DFT results

compound; symmetry; system; functional; E_f [eV]
II-Ni4Nb2O9; -; neutral O vacancy (V_O), under oxygen-rich conditions; r2SCAN; 4.56
lithium molybdenum nitride LiMoN2; R3m; neutral N vacancy (V_N), under nitrogen-rich conditions; r2SCAN; -1.44
iron cobalt silicide FeCoSi2; P2_1; neutral Co vacancy (V_Co), under cobalt-rich conditions; r2SCAN; 1.40
ZnAlSbTe; R3m; neutral Te vacancy (V_Te), under tellurium-rich conditions; r2SCAN+rVV10; 3.13
thallium platinum sulfide Tl2Pt5S6; P2_1/c; neutral S vacancy (V_S), under sulfur-rich conditions; r2SCAN; 2.88
Zn2GeSe4; I-42m; neutral Zn vacancy, Zn-rich; r2SCAN+rVV10; 3.49
cesium sodium gallium phosphide Cs2NaGaP2; Ibam; neutral Ga vacancy (V_Ga), under gallium-rich conditions; r2SCAN; 3.77
BaGd2MgO5; Immm; neutral Gd vacancy, Gd-rich; r2SCAN; 11.77
palladium bismuth telluride Pd3Bi2Te2; C2/m; neutral Bi vacancy (V_Bi), under bismuth-rich conditions; r2SCAN; 0.86
Ti5Si2C3; R-3m; neutral Si vacancy, Si-rich; r2SCAN; 2.05
platinum(II) sulfide (PtS); P4_2/m; neutral Pt vacancy (V_Pt), under platinum-rich conditions; r2SCAN; 2.28
La3Pd4Zn4; Immm; neutral Zn vacancy, Zn-rich; r2SCAN; 1.19